Computed values

DFT (PBEsol) predicts that TaIr2Cu (I4/mmm, #139) has an enthalpy of formation of -0.43 eV per atom. MACE-MPA-0 (machine-learned potential) gives Ga2Ge2O7 (P21/c) a G_VRH of 49.94 GPa, a Hill-averaged Young's modulus of 127.9 GPa, a Voigt-Reuss-Hill Poisson ratio ν_VRH of 0.280, a polycrystalline longitudinal sound velocity of 5.823 km s⁻¹, a shear sound speed (polycrystalline) of 3.218 km s⁻¹ and a Debye temperature from elastic wave velocities of 461.0 K.